compound	space group	functional	volume per atom [Å^3/atom]
SnYKSe₄	P2₁	r2SCAN+rVV10	29.7
Nb3Mn5Co3Al	P3m1	r2SCAN meta-GGA	13.2
Mg2NbIr5B2	P4/mbm	r2SCAN meta-GGA	13.6
PtCu4Au5	P4/mmm	r2SCAN meta-GGA	14.9
LaSbS₃	Pnma	r2SCAN meta-GGA	23.8
Sc₅PS₄	Immm	r2SCAN meta-GGA	17.9
Sn₃Se₂S	P3̄m1	r2SCAN+rVV10	25.9
PtNi₈Si₄B₂	I4̄2m	r2SCAN meta-GGA	10.5
Rh₃NiSr₂	R3̄m	r2SCAN meta-GGA	18.4
Co₂RbSbBr₈	R3̄	r2SCAN+U+rVV10	31.2
Fe₂OF₃	Pmn2₁	r2SCAN+U	11.6
In₂CaSrBr₆	R3	r2SCAN+rVV10	35.8